DFT results

the reaction Ru(dmbd)(CO)3* → Ru(CH3C(CH2)C(CH2)CH2)(CO)3* + H* on Ru(10-15) precovered with 11.8 H per nm², 1.69 nm² cell, dmbd: 2,3-dimethylbutadiene by RPBE//rev-vdW-DF2 (remark: an adsorbed state may be short-lived; it may split as it lands; the reactant is unbound in this method, so this means little) → energy barrier for the surface reaction from the adsorbed initial state 1.86 eV
Nb2N (P-31m), Ge migration by the vacancy mechanism, on Nb's site, paired with a vacancy of Nb by PBEsol on r2SCAN geometries (remark: the same calculation in r2SCAN missed its lab check) → activation energy of diffusion at a fixed vacancy concentration 2.52 eV
anatase titanium(IV) oxide, complex formed by an yttrium-for-titanium substitution and an yttrium-for-titanium substitution, charge -1, spin 1/2, about C1 symmetry, nucleus: Ti with 6 O at 1.80 to 2.25 Å, 2.25 Å from the atom with the most spin by HSE06 → ⁴⁷Ti hyperfine matrix eigenvalue with the smallest absolute value 1.71 MHz, intermediate-magnitude principal value of the ⁴⁷Ti hyperfine tensor 1.91 MHz, ⁴⁷Ti hyperfine matrix eigenvalue with the largest absolute value 1.98 MHz, core contribution to A_iso(⁴⁷Ti) -0.48 MHz
NbAs (I41md), free-standing 1.13 nm thick (112) film, 10 atomic layers, unlike faces with the top one Nb-terminated, with 3.2 O atoms/nm² adsorbed in an ordered layer on the top face, 300 K, current along [11-1] by r2SCAN (remark: not checked against measurements; magnetic here, unlike the bulk, perhaps spuriously; functionals differ widely on its moments; very sensitive to the Fermi level) → G_ball/W 0.323 G₀/nm, ballistic Landauer conductance per cross-sectional area G/A 0.0221 ×10¹⁵ S/m², (G_bal/A)/(G_bal/A)_bulk 0.743, conductivity relative to bulk at the same constant relaxation time 0.276, relative contribution of the majority spin channel to the total ballistic conductance 74 %, G_bal/G_bal,clean along the same crystal direction 0.305
F diffusion along the Σ11 (113)[1-10] symmetric tilt grain boundary in bcc Mo by r2SCAN (remark: this method missed its lab check) → barrier to interstitial diffusion of F along [1-10] 0.35 eV, barrier to interstitial diffusion of F along [33-2] 2.65 eV
reaction Rh(MeCp)(chd)* + O* → Rh(cyclo[C(CH2)CHCHCHCH])(chd)* + OH* on Rh(111) precovered with 7.6 O per nm², 1.57 nm² cell, chd: 1,3-cyclohexadiene by r2SCAN+rVV10//rev-vdW-DF2 (remark: the same calculation in rev-vdW-DF2 missed its lab check on clean surfaces' barriers; includes a transfer of charge that depends on the cell, and is probably overstated; the layer has a lower arrangement that the search missed; the layer rearranges into a higher form than its reference, and a lower one may exist; the search may have missed a lower arrangement of the layer; the slab's lower magnetic state isn't used) → activation barrier from reactants adsorbed at infinite separation 1.06 eV
OC(O)CCO(a) → CC(O)O(a) + CO(a) on the iridium (100) surface by RPBE//rev-vdW-DF2 (remark: not checked against measurements) → reaction energy for separately adsorbed reactants and products -1.17 eV
amorphous In-Ga oxide (In:Ga = 3:1), O atom (bonded to 2 In and 1 Ga; 3.63 Å from the defect) at an O vacancy holding one H (charge +1; as H on metal; the missing O was bonded to 4 In; nearest metals In at 2.0 Å, In at 2.2 Å, In at 2.4 Å, In at 2.6 Å and In at 3.3 Å) by LAK on r2SCAN geometries (remark: such values missed their lab check; a learned potential made the glass) → nuclear quadrupole coupling constant C_Q of ¹⁷O 4.29 MHz
first transition state in the aqueous cleavage of the Ge-Ge bond of Ge(OGeH3)3-GeH3 (a cluster model of germanium under its native oxide) by HF2⁻, 3 further explicit waters, etchant at 1 mol/L, associative path; at this point: Ge-F forms by ωB97M-V/SMD//B3LYP-D4 → Wiberg bond index (WBI) for the Ge-Ge bond to the departing group 0.91, IAO atomic charge at the Ge centre 1.30 e, q_IAO(leaving Ge) 0.32 e, Ge-F Wiberg bond order (forming bond) 0.10
amorphous indium gallium oxide with an atomic In:Ga ratio of 2:1, In atom (bonded to 5 O at 2.03 to 2.18 Å), defect-free, melt-quenched sample 5 by LAK on r2SCAN geometries (remark: such values missed their lab check, which had only other elements; a learned potential made the glass) → C_Q(¹¹⁵In) -167 MHz
La-doped antipolar orthorhombic Pbca HfO2 with 6.25% La on the cation sites and 1.56% charge-compensating O vacancies on the O sites, εxx = εyy = +2% referred to the polar phase's (001) plane, this phase's own lowest-energy orientation, one SQS realization, Hf30La2O63 by HSE06 on r2SCAN+rVV10 geometries (remark: not checked against measurements) → calculated band gap Eg (counting any defect levels) 5.30 eV
RuHF4/RuAl(110) with mixed Al/Ru termination by rev-vdW-DF2 → ruthenium–hydrogen bond length in the adsorbate 1.73 angstrom